{"compound": "bare W(110)", "system": "reaction MoCl5 → MoCl4* + Cl* at a full inhibitor layer of C6H6 (bound by C6H6 → C6H5* + ½ H2; 2.7 per nm²), 1.48 nm² cell, gas at 10 Pa", "method": "transition-state theory on optB88-vdW//r²SCAN+rVV10", "remark": "not checked against measurements; each molecule is taken to wait as the bound ion; from a constrained structure, not a true saddle; the inhibitors move aside, over an unknown barrier; the rate leaves out the wait in a deeper state, so may be far too fast; the top may be a constrained point on the way into the layer; the top may be too high; with estimated vibrations", "decadic logarithm of the reverse reaction rate constant, k in s⁻¹, at 400 °C": -2.2}
{"compound": "pristine Cu(100)", "system": "reaction Ru(EtCp)2 → C14H17Ru* + H* (by C-H scission; Ru(EtCp)2 = bis(ethylcyclopentadienyl)ruthenium) at a full inhibitor layer of (dimethylamino)trimethylsilane (bound by SiMe3(NMe2) → SiC5H14N* + ½ H2; 2.0 per nm²), 10 Pa gas pressure, 1.01 nm² cell", "method": "transition-state theory on rev-vdW-DF2//r²SCAN+rVV10", "remark": "not checked against measurements; with estimated vibrations", "decadic logarithm of the reverse reaction rate constant, k in s⁻¹, at 250 °C": 8.6, "lg of the reactive collision probability at the surface at 250 °C": -17.6}
{"compound": "bare TiN(100)", "system": "reaction MoO2Cl2 → MoO2Cl* + Cl* at a full inhibitor layer of benzaldehyde (bound by benzaldehyde → benzaldehyde*; 2.2 per nm²), 1.78 nm² cell, gas at 10 Pa", "method": "transition-state theory on r²SCAN+rVV10", "remark": "not checked against measurements; from a constrained structure, not a true saddle; its electronic state is in doubt; other bonds change too; the inhibitors move aside, over an unknown barrier; with estimated vibrations", "decadic logarithm of the reverse reaction rate constant, k in s⁻¹, at 400 °C": 6.2}
{"compound": "hydroxylated monoclinic HfO2(-111), with 2.3 terminal OH and 2.3 bridging OH per nm²", "system": "reaction [C4H9S]* + HfCl4 → Cl* + [C4H9S]HfCl3* at a full inhibitor layer of butanethiol (bound by BuSH + OH* → C4H9S* + H2O; 3.8 per nm²), 1.31 nm² cell, gas at 10 Pa", "method": "transition-state theory on HSE06-D3(BJ)//r²SCAN+rVV10", "remark": "not checked against measurements; from a constrained structure, not a true saddle; in the adsorbed product the ligand only bridges to the surface; the top may be a constrained point on the way into the layer; the top of the way in, as none of the reaction's own was located; with estimated vibrations", "decadic logarithm of the reverse reaction rate constant, k in s⁻¹, at 250 °C": -1.8}